Task: estimate the r2SCAN meta-GGA result for rhombohedral Ca$_6$SiGeN$_6$ (R3).
Answer: bulk modulus 87 GPa